Computed values

We ran DFT (r2SCAN) on orthorhombic InAgTi (space group No. 63) and found that its N_3d(E_F) of Ti in states/(eV·Ti atom) is 0.72, its N_4d(E_F) of Ag in states/(eV·Ag atom) is 0.044, its N_5s(E_F) of In in states/(eV·In atom) is 0.039 and its N_5p(E_F) of In in states/(eV·In atom) is 0.30.
When Fe2Co (space group I4/mmm) is calculated with DFT (r2SCAN), the average volume per atom is 11.5 A^3/atom.
We ran r²SCAN+rVV10 on triclinic CH6Br3CaP (space group No. 1) and found that its C 2p PDOS per atom integrated over occupied states is 3.5, its P 3p PDOS per atom integrated over occupied states is 2.9, its H 1s PDOS per atom integrated over occupied states is 0.7, its DOS-weighted average of E − E_VBM over occupied H 1s states is -5.32 eV, its Br 4p PDOS per atom integrated over occupied states is 5.7 and its DOS-weighted average of E − E_VBM over occupied Br 4p states is -0.86 eV.
We ran DFT (r2SCAN) on triclinic LiAg2BF6 (space group No. 1) and found that its shortest B–F distance is 1.39 Å, its shortest Li–F distance is 1.83 Å and its shortest Ag–F distance is 2.19 Å.
We ran r²SCAN+rVV10 shifted to the HSE06 gap on triclinic C19H24N4O3 (space group No. 1) and found that its RI (long-wavelength limit) is 1.71, its electronic part of the relative permittivity (ε_el) is 2.94, its refractive index n (λ = 589 nm) is 1.75, its birefringence Δn at long wavelengths is 0.302, its birefringence at 589 nm is 0.351 and its Abbe value is 23.
We ran DFT (r2SCAN) on tetragonal HfSiP (space group No. 129) and found that its reflectivity at 450 nm is 48 %, its reflectivity at 550 nm is 41 %, its reflectivity at 633 nm is 38 % and its reflectivity at 650 nm is 37 %.
We ran DFT (r2SCAN) on monoclinic Al8CuRh2 (space group No. 12) and found that its Rh 4d PDOS per atom integrated over occupied states is 8.5, its Rh 4d-band center vs. E_F (occupied states) is -3.21 eV, its Cu 3d PDOS per atom integrated over occupied states is 9.7, its Cu 3d-band center vs. E_F (occupied states) is -3.70 eV, its Al 3p PDOS per atom integrated over occupied states is 2.1 and its Al 3p-band center vs. E_F (occupied states) is -4.02 eV.
We ran DFT (r2SCAN) on recoil-free γ-ray resonance absorption by europium-151 in tetragonal Rh2YEuB2N2 (space group No. 99) and found that its δ(Eu) relative to EuF3 is -5.8 mm/s.
When tetragonal MnCs3Br5 (space group No. 140) is calculated with r²SCAN+U+rVV10 shifted to the HSE06 gap, the RI (long-wavelength limit) is 1.72, the electronic part of the relative permittivity (ε_el) is 2.96, the refractive index n (λ = 589 nm) is 1.75, the birefringence Δn at long wavelengths is 0.001, the birefringence at 589 nm is 0.001 and the Abbe value is 35.
We ran r²SCAN shifted to the HSE06 gap on rhombohedral Ba3RhB3O9 (space group No. 148) and found that its RI (long-wavelength limit) is 1.88, its electronic part of the relative permittivity (ε_el) is 3.53, its refractive index n (λ = 589 nm) is 1.91, its birefringence Δn at long wavelengths is 0.072, its birefringence at 589 nm is 0.088 and its Abbe value is 34.
We ran DFT (r2SCAN) on hexagonal GaPdSc (space group No. 194) and found that its N_3d(E_F) of Sc in states/(eV·Sc atom) is 0.51, its N_4d(E_F) of Pd in states/(eV·Pd atom) is 0.18, its N_4s(E_F) of Ga in states/(eV·Ga atom) is 0.023 and its N_4p(E_F) of Ga in states/(eV·Ga atom) is 0.41.
When triclinic SnInS2 (space group No. 2) is calculated with r²SCAN+rVV10 shifted to the HSE06 gap, the calculated energy difference ΔE (absorption onset minus band gap) is 0.23 eV, the threshold energy for direct absorption of 10 per micrometer is 1.21 eV, the α_direct at λ = 589 nm is 17 per μm and the ideal solar cell efficiency for a 0.5 μm thick absorber with direct absorption only is 23.2 %.